| Crystal | Symmetry | System | Method | Remark | Result | experiment |
|---|---|---|---|---|---|---|
| CdHgSeS | R3m | 1/1 SL | r2SCAN | - | volume 22 Å^3/atom | - |
| FePd2Ag | P4/mmm | - | MACE-MPA-0 (machine-learned potential) | - | arithmetic mean of the Voigt and Reuss shear moduli 43.75 GPa; Young's modulus E in the Hill approximation 118.0 GPa; elastic stiffness c11 213.6 GPa; elastic stiffness c12 64.57 GPa; elastic stiffness c13 117.4 GPa; elastic stiffness c33 147.3 GPa | - |
| Hf2CrCd | P4/mmm | - | HSE06 | - | volume 19 Å^3/atom | - |
| bcc W | - | - | LDA | - | density of states within about 0.4 eV of the Fermi energy 0.499 states/eV per atom; arithmetic mean of the Voigt and Reuss shear moduli 160.2 GPa; Young's modulus E in the Hill approximation 414.9 GPa; elastic stiffness c11 568.4 GPa; elastic stiffness c12 221.4 GPa; elastic stiffness c44 151.9 GPa | shear modulus = 161 GPa (polycrystal, 293 K), Young's modulus = 407 GPa (bcc, 293 K), C11 = 522.39 GPa (cubic, single crystal, 297 K), C12 = 205.8 GPa (single crystal, 293 K, ultrasonic), C44 = 157 GPa (bcc, single crystal) |
| ErPS4 | I41/amd | - | r²SCAN0 | - | net spin moment 0.5 Bohr magnetons per atom | - |
| HfCoB3 | Cmcm | - | r²SCAN+rVV10 | - | calculated bandgap energy 0.0 eV | - |
| A15 V3Sn | Pm-3n | - | r2SCAN | - | crystal density 7.505 g cm⁻³; average nearest-neighbor distance 2.540 Å; length of lattice vector a 4.935 Å; mean bond length at the V site for 14-fold coordination 2.867 Å | a = 4.94 Å (cubic) |
| Cr4CoRh | Pmma | 2 + 2 superlattice | PET-OMat-S (machine-learned potential) | - | volume 12 Å^3/atom | - |
| Mg2ZrTiO6 | R3 | 2/2 SL | rigid-ion Morse (force field) | - | volume 11 Å^3/atom | - |
| Fe2Co4ZnSi | P4/nmm | 2 + 2 superlattice | LDA | - | volume 10 Å^3/atom | - |
| Ga2AlInSe2S2 | P3m1 | 1/1 SL | SevenNet-0+D3(BJ) (machine-learned potential) | - | arithmetic mean of the Voigt and Reuss shear moduli 14.82 GPa; Young's modulus E in the Hill approximation 37.52 GPa; elastic stiffness c11 80.59 GPa; elastic stiffness c12 30.18 GPa; elastic stiffness c13 5.89 GPa; elastic stiffness c33 31.48 GPa | - |
| CoNi | P4/nmm | - | MACE-MPA-0 (machine-learned potential) | - | formation enthalpy 0.0 eV atom⁻¹ | - |
| LaWFe | Imma | - | r2SCAN | - | density of states within about 0.4 eV of the Fermi energy 1.031 states/eV per atom | - |
| Mn2CoGa | F-43m | - | PBEsol+DMFT | - | long-time d-shell moment in the paramagnet (maximum over sites) 3.254 μB; max. d-shell μ_inst 3.483 μB | - |
| In4TeS | Amm2 | - | PBEsol | - | formation enthalpy -0.2 eV atom⁻¹ | - |
| AgCuCdSnSe4 | I-4 | - | MACE-MPA-0 (machine-learned potential) | - | volume 27 Å^3/atom | - |
| TaNbCSe2 | - | atomically thin sheet, bilayer, 0° twist, Se atop Nb | v2-sregTM | doubtful | density of states within about 0.2 eV of the Fermi energy 0.232 states/eV per atom | - |
| CaMgPN3 | Cm | 1/1 SL | PBEsol+D3(BJ) | - | calculated bandgap energy 2.8 eV | - |
| Sc8FeRuCo2 | P422 | 1/1 SL | r2SCAN | - | crystal density 4.670 g cm⁻³; average nearest-neighbor distance 2.696 Å; length of lattice vector a 6.274 Å; unit cell dimension c 5.731 Å; mean bond length at the Ru site for 10-fold coordination 2.767 Å; mean bond length at the Fe site for 10-fold coordination 2.723 Å | - |
| NbS2 | R3m | - | PBEsol+DMFT | - | long-time d-shell moment in the paramagnet (maximum over sites) 0.264 μB; max. d-shell μ_inst 1.695 μB; quasiparticle mass enhancement 1.146 | - |
| MgYCuAs2 | P3m1 | - | PBEsol | - | volume 20 Å^3/atom | - |
| CaAuBi | P63mc | - | HSE06 | - | density of states within about 0.4 eV of the Fermi energy 0.106 states/eV per atom | - |
| V2B3 | Cmcm | - | r²SCAN+SOC | - | density of states within about 0.4 eV of the Fermi energy 0.379 states/eV per atom | - |
| Au4TiCu | Amm2 | 1/1 SL | mBEEF | - | net spin moment 0.2 Bohr magnetons per atom | - |